Simulation summary

* orthorhombic FrLi<sub>2</sub>As [Pmmn], (010) surface, 7.0 Å slab: r²SCAN E<sub>surf</sub> 0.34 J/m2
* orthorhombic FeCoNi<sub>3</sub> [Cmcm], (010) surface, 17.3 Å slab: r²SCAN E<sub>surf</sub> 2.55 J/m2
* tetragonal NaTlO<sub>2</sub> [I4<sub>1</sub>/amd], (101) surface, 8.5 Å slab: PBEsol E<sub>surf</sub> 0.52 J/m2
* monoclinic ZrTiMo<sub>2</sub>C<sub>4</sub> [C2/m], (010) surface, 7.7 Å slab: r²SCAN E<sub>surf</sub> 3.05 J/m2